At the MACE-MPA-0 (machine-learned potential) level, orthorhombic Ca2SnO4 [No. 55] shows an enthalpy of formation of -2.6 eV/atom.
At the DFT-PBEsol level, a sheet of Sn2Ge2S4TeSe3 shows an enthalpy of formation of -0.2 eV/atom.
According to MACE-MPA-0 (machine-learned potential), L10 NiFe [No. 123] has an enthalpy of formation of -0.1 eV/atom.
At the WC level, TiCuSb [P63/mmc] (remark: doubtful: it includes the strain energy of another functional's geometry) shows an enthalpy of formation of -0.2 eV/atom.
At the PBE+D3(BJ) level, an atomically thin sheet of monoclinic ZrSnS4 [No. 10] (1 layer) shows an enthalpy of formation of -1.0 eV/atom.
At the DFT-PBE level, monoclinic Cu2AgTaS2Te2 [No. 3] shows an enthalpy of formation of -0.4 eV/atom.
At the DFT-PBEsol level, CsCl-type MgRh [Pm-3m] shows an enthalpy of formation of -0.4 eV/atom.
At the DFT-r2SCAN level, Nb2AlC MAX phase (remark: doubtful: it includes the strain energy of another functional's geometry) shows an enthalpy of formation of -0.6 eV/atom.
According to DFT-PBEsol, trigonal Ga6As5N [No. 157] has an enthalpy of formation of -0.3 eV/atom.
At the PET-OMAD-S (machine-learned potential) level, orthorhombic In6P4SbAs [No. 21] shows an enthalpy of formation of -0.2 eV/atom.
At the DFT-PBE level, monoclinic ordered Sn0.5Si0.5O2 [No. 5] shows an enthalpy of formation of -2.0 eV/atom.
In experiments on TiO2 (phase not stated), the formation enthalpy is -944.7 kJ/mol, or -3.264 eV/atom (298 K). At the DFT-r2SCAN level, trigonal TiO2 [No. 152] shows an enthalpy of formation of -3.2 eV/atom.